{"formula": "4H-SiC", "sg": "P63mc", "case": "at 9 GPa", "xc": "PBE", "calculated bandgap [eV]": 2.23, "expt.": "SiC (4H, P63mc) at ambient pressure: band gap = 3.3 eV (approximate)"}